crystal	space group	system	functional	average nearest-neighbor distance [angstrom]	slab thickness d between the centres of the outermost atoms [angstrom]	minimum nearest-neighbour distance [angstrom]
Mg4Pt2InAl	P-6m2	(11-20) surface, 4.5 Å film	r2SCAN	2.656	3.300	2.405
TaCo₂Ni	I-4m2, No. 119	(100) surface plane, 5.4-Å-thick slab	PBEsol	2.478	3.643	2.461